crystal & space group & case & theory & remark & result & expt. \\
\hline
polar orthorhombic (Pca21) ZrO$_2$ with Sc on 6.25% of the cation sites and compensating vacancies on 1.56% of the O sites & - & (001) film, in-plane biaxial strain 0%, a single quasi-random Zr$_{30}$Sc$_2$O$_{63}$ configuration & HSE06 on r²SCAN+rVV10 geometries & not checked against measurements & computed band gap (counting any defect levels) 4.92 eV & - \\
α-quartz SiO2 & P3221 & Ga on Si's site, net spin 1 μB at charge 0 and 0 μB at charge -1 & r²SCAN + one-dimensional multiphonon theory with HSE06 coupling & from an extrapolated curve; other routes probably dominate; near or past the s-wave limit, so it only shows fast capture; such values missed their lab check badly, and real capture can be far faster & direct multiphonon capture cross-section at 300 K (hole capture at charge -1) 1.7e-13 cm² & - \\
gas-phase dissociative electron attachment e⁻ + benzotriazole → C6H4N3⁻ (SMILES c1ccc2c(c1)[N]N=N2) + H & - & - & ωB97M-V//ωB97X-D3(BJ) & not checked against measurements & thermochemical threshold energy at 0 K 0.98 eV & - \\
the asymmetric 38.2° tilt grain boundary about [111], (0 1 -1)/(-5 8 -3) in fcc Rh & - & - & r2SCAN & - & radius of the largest interstitial hole, to the nearest nucleus 2.15 Å & - \\
aqueous-phase scission of the germanium–oxygen bond in GeCl(OH)$_2$-OGeH$_3$ (a molecular model for GeO$_2$) by HCl & - & 3 additional explicit water molecules, 1 M preassociated etchant, associative pathway & PBE0-D3(BJ)/SMD//B3LYP-D4 & this method missed its lab check; in ωB97M-V/SMD it lies below a neighboring minimum, so is no barrier from that side & Gibbs energy of the second transition state relative to the separated reactants (H transfer, 25 °C) 21.1 kJ/mol & - \\
gas-phase reaction Al(CH3CH(CH2)CH3)3 → AlH(CH3CH(CH2)CH3)2 + CH3C(CH2)CH3 & - & - & ωB97M-V//PBE0-D3(BJ) & this method missed its lab check on main-group barriers; the saddle lies below the separated products & activation enthalpy at 298 K (one step) 106.8 kJ/mol & - \\
wurtzite-structure AlN with 6.25% cation-site occupancy by germanium and 2.08% charge-compensating metal-site vacancies & - & cell and ions relaxed to zero stress, one Al$_{44}$Ge$_3$N$_{48}$ SQS cell, single ferroelectric domain & PBEsol & not checked against measurements & elastic constant C11 359 GPa; elastic constant C12 129 GPa; elastic constant C13 103 GPa; elastic constant C33 337 GPa; elastic constant C44 106 GPa & - \\
N2O adsorbed on bare Mo(110) & - & coverage 0.89 per nm², intact & r²SCAN+rVV10 & a lower site may have been missed; at best metastable, as a reacted form is lower in r2SCAN+rVV10 & deformation energy of the surface 0.35 eV; deformation energy of the adsorbate 5.30 eV; interaction energy of the deformed adsorbate and surface -8.53 eV; nonlocal dispersion term of the adsorption energy -0.29 eV; zero-point energy change on adsorption -0.05 eV; highest harmonic wavenumber of the adsorbate 948 cm-1 & - \\
SiN:H (Si-rich, amorphous, H content 13 at.%, model Si$_{52}$N$_{56}$H$_{16}$) & - & reaction Si-N + H2 → Si-H + H-N of one molecule with one Si-N bond, at one 1.79 Å bond selected for its low-energy transition state, attacked Si coordinated to 2 N and 2 Si, leaving N to 3 Si at 112° and 115° to that bond & PBE0-D3(BJ) on r²SCAN+rVV10 geometries & the glass is a bond-switching model; the attacked bond doesn't fully break & computed gap of the cell at Γ (at the transition state) 4.09 eV; computed gap of the cell at Γ (in the product) 3.90 eV & - \\
aqueous conversion of [Sn(C2H4NO2)(H2O)2]⁺ (distorted seesaw, singlet, ligand bound by 1 amine N and 1 carboxyl O) to [Sn(C2H5NO2)(OH)(H2O)2]⁺ (seesaw, singlet, ligand bound by 1 carboxyl O, protonated at amine N) & - & balanced by liquid water; ligand, in any protonation state: glycinate & r²SCAN-D4/SMD//B3LYP-D4 with no outer waters & not checked against measurements & standard Gibbs energy change at 25 °C 4.1 kJ/mol & - \\
the aqueous equilibrium C5H10NO4⁺ ⇌ C5H9NO4 + H⁺ & - & ligand, in any protonation state: L-glutamate & PBE0-D3(BJ)/SMD//B3LYP-D4 with 12 explicit outer waters & the method's mean absolute error on like measurements is 1.6 log units & pKa at 25 °C 1.2 & - \\
phosphosilicate glass with one P to eight Si (modelled as Si32P4O74) & - & reaction P-O + H2O → P-OH + H-O of one molecule with one P-O bond, at one 1.54 Å bond picked as typical, with the attacked P bonded to 4 O, and the leaving O to 1 P and 1 Si at an angle of 157° to the bond & PBE0-D3(BJ) on r²SCAN+rVV10 geometries & barely checked against measurements; the glass is a bond-switching model; probably about 0.2 eV too low, to judge by coupled cluster on molecules; the highest of 2 saddles; the H passes by way of another atom; a higher saddle may lie on the way & transition-state energy (relative to the free gas and the empty glass) 1.43 eV & - \\
Al$_7$InN$_8$ & Cm & $\mathrm{Br_{N}}$ center, atomically ordered alloy, substitution at the 2a Wyckoff site, 4 neighbouring Al atoms, average site–Al distance 1.94 Å & DD-RSH-CAM & not converged with the cell's size & transition level above valence band (+2/0) 4.75 eV; transition level below conduction band (+2/0) 0.47 eV & - \\
Ni adatom on free-standing 1H-phase MoS$_2$ monolayer with three missing S columns about a single ring & - & - & rev-vdW-DF2 on r²SCAN+rVV10 geometries & not checked against measurements; assumes that the spin changes freely; leaving the opening costs more & barrier to pass through the sheet from where it lands 0.59 eV & - \\
InGaZnO$_4$ quenched into the amorphous state at 270 K ps⁻¹ & - & Zn atom (bonded to 5 O; to 6 O without the defect; 3.58 Å from the defect) at an O vacancy (charge +2; the missing O was bonded to 3 In and 1 Zn; nearest metals In at 1.8 Å, Zn at 2.2 Å, In at 2.4 Å, In at 2.6 Å and Zn at 3.3 Å) & r2SCAN & such values missed their lab check; a learned potential made the glass; includes a lasting rearrangement of the glass & quadrupole coupling C_Q of ⁶⁷Zn -16.9 MHz; field-gradient asymmetry η 0.81 & - \\
shorted metal-ferroelectric-metal structure of Pca2_1 Hf$_{0.5}$Zr$_{0.5}$O$_2$(001) with Ti-terminated TiC(111) as top and bottom electrodes & - & d = 8 cation planes, ordered cation sublattice, B1-phase TiC strained to be commensurate with the film, one domain, abrupt junctions, P referred to the cubic fluorite parent phase & RPBE on r²SCAN+rVV10 geometries & the same calculation in r2SCAN+rVV10 missed its lab check; includes any change in the interface's bonding & change in the electron barrier on polarization switching (pointing away from the electrode minus toward it) 0.22 eV & - \\
reaction CH$_2$C(C)C(C)CH$_2$O* + O* → CH$_2$C(C)C(C)CHO* + OH* on the Ru(0001) surface & - & - & harmonic transition-state theory on rev-vdW-DF2 & this method missed its lab check on barriers & log10 of the forward rate constant in s⁻¹ (200 °C, per site at unit coverages) -4.3; log10 of the forward rate constant in s⁻¹ (300 °C, per site at unit coverages) -1.2; log10 of the forward rate constant in s⁻¹ (400 °C, per site at unit coverages) 1.0; log10 of the backward rate constant in s⁻¹ (300 °C, per site at unit coverages) 1.8 & - \\
Al & Fm-3m & Cu migration by the vacancy mechanism, path: the lowest for long-range travel, on Al's site, paired with a vacancy of Al & PBEsol & a rival form or path lies close; this method missed its lab check & lowest principal value of the saddle's elastic dipole less the ground state's orientation average (positive if it expands the crystal) 0.0 eV; middle principal value of the saddle's elastic dipole less the ground state's orientation average (positive if it expands the crystal) 2.6 eV; highest principal value of the saddle's elastic dipole less the ground state's orientation average (positive if it expands the crystal) 4.0 eV & - \\
non-crystalline In–Ga–Zn oxide with [In]:[Ga]:[Zn] = 2:1:3 & - & Zn atom (bonded to 6 O; 2.50 Å from the defect) at interstitial H (charge -1; as a hydroxyl; nearest metals Zn at 2.5 Å, Zn at 2.5 Å, Zn at 2.6 Å, In at 2.7 Å and In at 2.7 Å) & r2SCAN & such values missed their lab check; a learned potential made the glass; metals trap two of the electrons, and in HSE06 such forms are almost never as stable as charge +1; includes a lasting rearrangement of the glass & quadrupole coupling C_Q of ⁶⁷Zn -11.1 MHz; field-gradient asymmetry η 0.41 & - \\
Cl-terminated Si(001)-(2×1) with rebonded SB steps & - & reaction SiCl2(g) + Cl* → SiCl3* (insertion in a surface bond) at a surface Si atom that is rebonded to a step, slab model with a 4.73 nm² lateral cell & HSE06-D3(BJ)//r²SCAN+rVV10 & not checked against measurements & adsorption energy before reaction (negative if bound) -0.90 eV; reaction energy (from the separated reactants to the product) -2.15 eV & - \\
Rb2SbBr6 & Fm-3m & - & r2SCAN & without dispersion, so weakly bound layers or chains may lie too far apart & lattice constant a 10.779 Å & a = 10.67 Å (K2PtCl6 type) \\
bare cobalt(0001) & - & reaction [C6H5N]H* + Ru(EtCp)2 → [C6H5N]Ru(EtCp)* + EtCpH (Ru(EtCp)2 = bis(ethylcyclopentadienyl)ruthenium) at a full inhibitor layer of aniline (bound by aniline → C6H6N* + ½ H2; 2.0 per nm²), 1.47 nm² of surface per supercell & optB88-vdW//r²SCAN+rVV10 & not checked against measurements & transition-state energy (relative to the separated reactants) 1.27 eV; activation barrier (from the adsorbed state) 2.56 eV; reaction energy (from the separated reactants to the adsorbed products) 1.12 eV; reaction energy (from the separated reactants to the separated products) 0.16 eV & - \\
Si(OH)F-Si bond cleavage on model Si(100) (edge of a Si10 cage, H caps, etchant: OH⁻, solvent: water) & - & 3 extra explicit H2O, [etchant] = 1 M, associative pathway & ωB97M-V/SMD//B3LYP-D4 & this method missed its lab check & Gibbs energy of the product complex relative to the separated reactants (25 °C) -116.5 kJ/mol & - \\
Ni-doped orthorhombic Pbcn HfO$_2$ with 3.12% of cation sites doped and charge-compensating O vacancies on 1.56% of O sites & - & unstressed, disorder represented by a single Hf$_{31}$NiO$_{63}$ quasirandom cell & r2SCAN & not checked against measurements & computed band gap (counting any defect levels) 2.59 eV & - \\